First-principles data

[r²SCAN ΔSCF on r²SCAN+rVV10 geometries] hydroxylated monoclinic HfO₂(-111) surface (2.3 terminal OH/nm², 2.3 bridging OH/nm²), F atom (bonded to C, and to Hf of the surface) of intact adsorbed CH3F, areal coverage of 0.76 per square nanometer (remark: its lab check passed, but had no case like this): BE(F 1s) relative to E_vac of the surface prior to adsorption (single-line experimental calibration) = 692.51 eV